First-principles data

otherwise H-terminated Si(001)-2×1, band of the umbrella of SiH3 bonded to Ge (one mode per cell) at the reacting site after the step SiH4(g) → SiH3* + H* (at the two atoms of one dimer (bare Ge and bare Ge)), 2.4 nm² surface cell
functional: rev-vdW-DF2
remark: the product may have lower forms
harmonic wavenumber: 824 cm-1